Simulation summary

[AM05] Cd2Mg3STe4 (space group R3m): hole effective mass (harmonic mean over directions) = 0.359 m_e
[DFT-PBEsol] Y2SeH4 (space group R-3m): hole effective mass (harmonic mean over directions) = 0.097 m_e, Voigt–Reuss–Hill shear modulus = 62.86 GPa, Young's modulus (Voigt–Reuss–Hill average) = 152.5 GPa, elastic stiffness constant C11 = 194.0 GPa, elastic stiffness constant C12 = 48.85 GPa
[WC] TiSi3C4 (space group P-4m2): hole effective mass (harmonic mean over directions) = 0.659 m_e
[DFT (r2SCAN)] Cd4ZnHgSe6 (space group P1, #1): hole effective mass (harmonic mean over directions) = 0.200 m_e, maximum zone-centre vibrational frequency of the computational cell = 197.5 cm^-1, mixing enthalpy with respect to Cc Cd2HgSe3 and Cc Cd2ZnSe3 = 3.187 meV per atom
[DFT-PBEsol] In5Al3Sb8 (space group Cm, #8) (remark: doubtful: the gap is so narrow that the bands may be inverted): hole effective mass (harmonic mean over directions) = 0.052 m_e
[vdW-DF-cx+U+SOC] CaSc2ZrO6 (space group R-3): hole effective mass (harmonic mean over directions) = 2.918 m_e
[DFT (r2SCAN)] LuMoN3 (space group Cmcm): hole effective mass (harmonic mean over directions) = 0.720 m_e, Voigt–Reuss–Hill shear modulus = 77.78 GPa, Young's modulus (Voigt–Reuss–Hill average) = 201.2 GPa, ν (Hill average) = 0.293, longitudinal wave speed cL in a polycrystal = 5.757 km/s
[DFT (r2SCAN)] HfTiSe4 (space group Pmn21, #31): hole effective mass (harmonic mean over directions) = 0.960 m_e